Simulation summary

Crystal, Theory, Remark, Formation energy of the Cu vacancy [eV], Formation energy of the Cu self-interstitial [eV]
self-diffusion of Cu along the fcc Cu Σ9[11̄0](221) STGB, GGA-PBEsol, the same calculation in r2SCAN missed its lab check, 0.69, 0.99